## Al on Si's site near the interface of nitrided SiO2 on the polar faces of 4H-SiC, 3.1 Å into the 4H-SiC from interface 1, the Si face, (0001), of 4H-SiC against nitrided SiO2
r2SCAN results
remark: one site in one model; shallow levels aren't counted
thermodynamically stable charge state over the entire 4H-SiC band gap: -1 e